crystal; symmetry; case; theory; remark; result
As2S2Se; Pnnm; -; PET-OMAD-S+D3(BJ) (machine-learned potential); doubtful; highest Γ-point phonon frequency of the simulation cell 271.5 cm⁻¹
Sr2PbO4; Cmce; -; DFT (PBEsol); -; highest Γ-point phonon frequency of the simulation cell 620.3 cm⁻¹
In3TiSn2O6; C2/c; -; MACE-MPA-0 (machine-learned potential); -; "highest Γ-point phonon frequency of the simulation cell 538.7 cm⁻¹; energy relative to the C2/m ordering with 67% unlike pairs -22.77 meV/atom"
CdHfF6; P-3; -; SevenNet-l3i5 (machine-learned potential); -; "highest Γ-point phonon frequency of the simulation cell 679.6 cm⁻¹; E − E(R-3 ordering) 159.2 meV/atom"
Tl2MnSiS4; I-42m; -; SevenNet-l3i5 (machine-learned potential); -; highest Γ-point phonon frequency of the simulation cell 491.1 cm⁻¹
NiRuAl3; Cmcm; -; PET-OMat-S (machine-learned potential); -; "highest Γ-point phonon frequency of the simulation cell 381.4 cm⁻¹; E − E(Cmmm ordering) 14.22 meV/atom"
ScZr3Cu4; I4/mmm; I4/mmm order with 50% unlike pairs; PET-OMat-S (machine-learned potential); -; "highest Γ-point phonon frequency of the simulation cell 226.9 cm⁻¹; E − E(P4/mmm ordering) 4.287 meV/atom"
Li3AsSSe3; Amm2; Cm order with 42% unlike pairs; MACE-MPA-0 (machine-learned potential); doubtful: it relaxed to a cell whose proportions differ from the given one's by over 8%; "highest Γ-point phonon frequency of the simulation cell 419.7 cm⁻¹; energy relative to the Cm ordering with 50% unlike pairs 128.4 meV/atom"
PdPt3Si4; Cm; -; PET-OMat-S (machine-learned potential); -; "highest Γ-point phonon frequency of the simulation cell 400.4 cm⁻¹; E − E(Pm ordering) 1.266 meV/atom"
Mg3FeO4; Cmmm; -; DFT (PBEsol); not the ground state; "highest Γ-point phonon frequency of the simulation cell 551.1 cm⁻¹; largest on-site spin moment 3.384 μB"
NpSn3; Pm-3m; -; SevenNet-l3i5 (machine-learned potential); -; highest Γ-point phonon frequency of the simulation cell 135.4 cm⁻¹
VNi2Si3; Ibam; -; SevenNet-l3i5 (machine-learned potential); -; "highest Γ-point phonon frequency of the simulation cell 451.6 cm⁻¹; E − E(P-4m2 ordering) 53.05 meV/atom"
Mg3TaO4; Cmmm; -; SevenNet-0 (machine-learned potential); -; highest Γ-point phonon frequency of the simulation cell 554.7 cm⁻¹
Hf2N2O; I4/mmm; -; DFT (PBEsol); -; highest Γ-point phonon frequency of the simulation cell 859.2 cm⁻¹
Ni2AuIn; Pm-3m; -; PET-OMat-S (machine-learned potential); -; "highest Γ-point phonon frequency of the simulation cell 210.0 cm⁻¹; E − E(Fm-3m ordering) 42.95 meV/atom"
V2IrCo; R-3m; -; MACE-MPA-0 (machine-learned potential); not the ground state; highest Γ-point phonon frequency of the simulation cell 230.5 cm⁻¹
Tl2SbBi; F-43m; -; PET-OMat-S (machine-learned potential); -; "highest Γ-point phonon frequency of the simulation cell 125.0 cm⁻¹; E − E(P-4m2 ordering) 1.148 meV/atom"
Ag2SnSiTe4; Ama2; -; PET-MAD-S 1.6 (machine-learned potential); -; "highest Γ-point phonon frequency of the simulation cell 360.9 cm⁻¹; E − E(Fmm2 ordering) 80.65 meV/atom"
Pt2NiSi; Fmmm; -; PET-OMat-S (machine-learned potential); -; highest Γ-point phonon frequency of the simulation cell 352.8 cm⁻¹
NaZn2AlSe4; Ama2; -; PET-OMAD-S (machine-learned potential); -; "highest Γ-point phonon frequency of the simulation cell 399.3 cm⁻¹; E − E(I-42m ordering) 54.09 meV/atom"
BaAgPO4; P-42c; -; SevenNet-0 (machine-learned potential); -; "highest Γ-point phonon frequency of the simulation cell 973.5 cm⁻¹; E − E(I-4 ordering) 46.66 meV/atom"
Mg2PdO3; Immm; -; SevenNet-0 (machine-learned potential); -; highest Γ-point phonon frequency of the simulation cell 395.3 cm⁻¹